At the optB88-vdW//rev-vdW-DF2 level, the reaction CH3CH2I* → C2H5* + I* on Rh(111) precovered with 9.9 F per nm² (1.01 nm² cell) (remark: the same calculation in rev-vdW-DF2 missed its lab check on clean surfaces' barriers) shows a barrier height from the adsorbed reactant to the transition state of 0.41 eV, an activation barrier for the back reaction starting from separately adsorbed products of 0.86 eV and a ΔΔE_TS (covered − clean, each vs. gas phase) of -0.40 eV.